Simulation summary

Calculations on a Ga2BP3(11-20) slab (#156) (3.6 Å slab) with r2SCAN meta-GGA yield a surface energy γ of 0.53 J/m^2.

With optB88-vdW, we obtain for a neutral Sb vacancy (site 2 of 4) in InGa4AlSb6 (Cm) (36-atom cell, from the pure elements) (remark: doubtful: it includes the strain energy of another functional's geometry) a ΔE_f of 2.35 eV.

With HSE06@PBE, we obtain for a RuSe2(001) slab (#205) (9.0 Å slab) an ionization energy of 5.50 eV.

With HSE06 hybrid DFT, we obtain for an As_Ge center in ScGe (#63) (12.5% As substitution) a mean density of states in a window of roughly ±0.4 eV centred on E_F of 0.367 states/eV per atom.

Calculations on a CoGe2(101) slab (#140) (7.5 Å slab) with HSE06 hybrid DFT (remark: doubtful: it includes the strain energy of another functional's geometry) yield a surface energy γ of 1.03 J/m^2.

With HSE03, we obtain for a C_i⁰ center in Sc3O (#182) (simulation box of 24 atoms) a mean density of states in a window of roughly ±0.4 eV centred on E_F of 0.864 states/eV per atom.

With r2SCAN meta-GGA, we obtain for a neutral Cu interstitial in Na6OTe2 (P-3m1) (27-atom cell) a largest displacement of a host atom of 0.769 angstrom.

Calculations on an Au_Zn⁰ center in Ba4Au3Zn (#25) (pure-element reservoirs, 32-atom supercell) with AM05 (remark: doubtful: it includes the strain energy of another functional's geometry) yield a ΔE_f of -1.05 eV.

With HSE06 hybrid DFT, we obtain for a V_Al⁰ center (site 4 of 4) in InGa2Al4N7 (#160) (pure-element reservoirs, 42-atom supercell) (remark: doubtful: it includes the strain energy of another functional's geometry) a ΔE_f of 9.73 eV.

With HSE06 hybrid DFT, we obtain for a W_Ti center in Zr3Ti2Sb3 (#193) (1/8 substitution) a mean density of states in a window of roughly ±0.4 eV centred on E_F of 0.660 states/eV per atom.

Calculations on a Br_Se center (site 2 of 5) in Pt5SSe5Te4 (#156) (1/15 substitution) with r²SCAN+rVV10 yield an energy of substitution of 0.41 eV.

Calculations on a Bi_Sn center (next to 2 Ag, 6 Cu and 4 Ni) in Ni4AgCu4Sn3 (#8) (1/9 substitution) with r2SCAN meta-GGA yield a cell length a of 13.85 angstrom, a lattice constant b of 3.753 angstrom, a c-axis length of 7.814 angstrom, an average of the 12 shortest interatomic distances from the doping site of 2.780 angstrom and a change in cell volume per atom of 1.229 %.

Calculations on V substituting for Zr in ZrTaC2 (R-3m) (1 in 8) with r²SCAN+SOC (remark: doubtful: it includes the strain energy of another functional's geometry) yield an energy of substitution of 1.83 eV.

Calculations on Cd3Zn6Se3AsTe5 (#8) (distant dopant pair) with r2SCAN meta-GGA (remark: doubtful: the reference from which the result counts may be unsound) yield a defect pairing energy (negative when pairing is favourable) of 0.030 eV.

With r2SCAN meta-GGA, we obtain for an Ag_Al⁰ center (site 1 of 3) in Ba2Ag3ZnAl4 (#115) (pure-element reservoirs, 40-atom supercell) a ΔE_f of 0.21 eV.

Calculations on an Au_Mo center in ZrMoSi (#62) (25% Au substitution) with DFT-LDA yield a mean density of states in a window of roughly ±0.4 eV centred on E_F of 0.560 states/eV per atom.